{"formula": "clean (111) surface of germanium in its 2×2 adatom reconstruction", "case": "neutral Se atom on Ge's site, lateral cell area of 1.66 nm²", "xc": "r²SCAN+rVV10", "remark": "this method missed its lab check", "energy of segregation from the sixth to the first (top) atomic layer at a threefold site, negative when favourable [eV]": -2.05, "ΔE_seg(L6→L3), negative for favourable segregation [eV]": -1.01}
{"formula": "a free-standing (010) film of 10 cation layers cut from θ (C2/m) Al2O3", "case": "indexed on a 11.8 × 2.9 × 5.6 Å cell, with 6 H2O taken up on each face per 64 Å² cell", "xc": "r²SCAN+rVV10", "remark": "not checked against measurements; sensitive to the arrangement of H; the k-mesh can miss a band edge", "ionisation energy (mean of both faces) [eV]": 5.80, "electron affinity averaged over both surfaces [eV]": 1.04, "calculated VBM–CBM gap (counting any surface states) [eV]": 4.77}
{"formula": "Mo", "sg": "Im3̄m", "case": "potassium impurity atoms dissolved", "xc": "PBEsol on r²SCAN geometries", "remark": "the same calculation in r2SCAN missed its lab check on differences between solutes", "Q_vac (equilibrium, from the most stable site) [eV]": 3.83}
{"formula": "HBr adsorbate on zinc-blende ZnS(110) carrying one H₂S per outermost Zn, a third of them dissociated (SH + H)", "case": "undissociated, 0.82 molecules/nm²", "xc": "rev-vdW-DF2//r²SCAN+rVV10", "remark": "not checked against measurements; at best metastable, as a reacted form is lower in r2SCAN+rVV10", "adsorption energy (negative if bound) [eV]": -0.36}
{"formula": "bare Si(111), with adatoms and rest atoms (2×2)", "case": "C atom (bonded to 3 H and C; one of 2 alike) of intact adsorbed acetylacetone (enol), at a coverage of 0.65/nm²", "xc": "PBEsol ΔSCF on r²SCAN+rVV10 geometries", "remark": "not checked against measurements; the real surface's full reconstruction is left out; at best metastable, as a reacted form is lower", "core-level shift of C 1s with respect to the C bonded to 3 H and C in gaseous acetylacetone, averaged over 2 such atoms [eV]": -1.73}
{"formula": "ferroelectric Pca2_1 Hf₀.₅Zr₀.₅O₂(001) film sandwiched between Mo(110) electrodes under short-circuit conditions", "case": "8 cation planes, ordered alloy film, bcc Mo strained in-plane to the film, monodomain with abrupt interfaces, P from cubic fluorite, top electrode's first atomic layer swapped entirely for Ru, up-polarized (toward the top interface)", "xc": "LDA on r²SCAN+rVV10 geometries", "remark": "not checked against measurements; an electrode reconstructed", "change of the top interface's conduction-band barrier relative to the unmodified interface [eV]": 1.03}
{"formula": "zincblende GaAs", "sg": "F4̄3m", "case": "Ga-site Au, lowest-energy configuration for each charge state", "xc": "HSE06", "Ω_rel for q = -1 with E_F at the valence-band maximum [Å³]": 4.1, "relaxation volume at charge -1, Fermi level at the bottom of the conduction band [Å³]": -14.7, "min. slope of formation energy vs. (001) biaxial tensile strain across orientational variants of the defect, q = -1, E_F = VBM [meV/%]": -89, "upper bound over defect orientations of the formation energy change per unit tensile biaxial strain in the (001) plane, charge -1, Fermi level at VBM [meV/%]": 13, "lowest slope of formation energy vs. tensile strain among defect orientations, uniaxial stress along [110], charge -1, Fermi level at the valence band maximum [meV/%]": -43, "maximum strain derivative of the defect formation energy over orientations, uniaxial tension along [110], charge state -1, Fermi level at the VBM [meV/%]": 6}
{"formula": "MgO", "sg": "Fm-3m", "case": "Ti on Mg's site next to a vacancy of Mg, charge 0, atom: O with 1 Ti at 1.89 Å and 4 Mg at 2.05 to 2.25 Å, 1.9 Å from the defect", "xc": "r²SCAN ΔSCF", "remark": "such values missed their lab check", "O 1s binding energy shift with respect to the pristine bulk [eV]": 0.32, "initial-state term of ΔE_B(O 1s) (defective minus perfect crystal) [eV]": 0.89, "screening contribution to the O 1s binding-energy shift with respect to the pristine crystal [eV]": -0.57}
{"formula": "H atom transfer from adsorbed PH₃ to the Al-terminated NiAl(100) surface, leaving PH₂*", "xc": "harmonic transition-state theory on RPBE//rev-vdW-DF2", "200 °C forward rate constant, log10(k/s⁻¹)": 9.2, "300 °C forward rate constant, log10(k/s⁻¹)": 9.7, "400 °C forward rate constant, log10(k/s⁻¹)": 10.1, "300 °C reverse rate constant per site at unit coverages, log10(k/s⁻¹)": 0.1, "log₁₀ of the surface reaction probability per collision from the gas phase at 300 °C": -2.0}
{"formula": "O_i defect in amorphous In-Ga oxide, cation ratio In:Ga = 1:1", "case": "site hosting a peroxide anion at net defect charge 0, cation–O distances 1.91 Å (Ga) and 2.38 Å (In) for one atom, 2.12 and 2.13 Å (both In) for the other, electron chemical potential at the CBM, ½O₂ reference state", "xc": "HSE06", "remark": "a learned potential made the glass; not checked against measurements, and a related check on crystals missed; one site in one model", "defect formation energy, q = 0 [eV]": 1.03, "defect formation energy, q = -2 [eV]": -0.38}
{"formula": "Al1 Rh1", "sg": "Pm3̄m", "case": "randomly distributed substitutional Si on Al sites, defect-to-lattice-site ratio 2.8:100, corresponding to 6% of the aluminum positions", "xc": "GGA-PBEsol", "RMS atomic displacement from lattice sites [Å]": 0.03, "peak principal strain w.r.t. the perfect crystal of equal volume, any cell, error up to 2 percentage points [%]": 0.2}
{"formula": "monoclinic HfO₂(1̄11) fluorinated to 18.3 F atoms/nm²", "case": "C atom (in CH3Al; bonded to 3 H and Al) of reacted AlHMe2 (split into CH3Al (on F) and CH4 (with no bond to the surface)), at a coverage of 0.76/nm²", "xc": "HSE06 ΔSCF on r²SCAN+rVV10 geometries", "remark": "its lab check passed, but had no case like this; the surface is metastable, as it has a lower form; other products may be lower", "binding energy E_b of the carbon 1s level with respect to the vacuum level of the surface without adsorbates (calibrated to one measured line) [eV]": 290.87}
{"formula": "4H-SiC", "case": "interstitial Rh atom, 4H polytype, charge 0, spin 1/2, about C1 symmetry, nucleus: Si with 4 C at 1.78 to 1.89 Å, 5.3 Å from the atom with the most spin", "xc": "PBEsol on HSE06 geometries", "N↑ − N↓ in the atom's Voronoi cell [electrons]": 0.011}
{"formula": "gas-phase ion-pair formation e⁻ + Y(iPr)Cl2 → Y(iPr)Cl⁺ + Cl⁻ + e⁻", "xc": "CCSD(T)//ωB97X-D3(BJ)", "remark": "not checked against measurements", "0 K thermochemical threshold energy [eV]": 7.52}
{"formula": "Ca-W co-doped m-Hf₀.₅Zr₀.₅O₂ (P21/c), 3.12 cat% Ca and 3.12 cat% W", "case": "stress-free, Hf₁₅Zr₁₅CaWO₆₄ SQS supercell, one configuration", "xc": "GGA-PBEsol", "ε_r^S (static, mean)": 20.0, "lowest principal clamped static permittivity ε^S": 16.3, "intermediate principal static dielectric constant (strain-clamped)": 20.9, "largest eigenvalue of the static dielectric tensor at fixed strain": 22.8}
{"formula": "diamond (C)", "case": "substitutional Nb dopant, overall spin moment 0 μB when the defect charge is +1, 1 μB when it is 0", "xc": "r²SCAN", "remark": "this method missed its lab check", "(+1/0) defect level above the top of the valence band [eV]": 1.96, "(+1/0) defect level below the bottom of the conduction band [eV]": 2.40}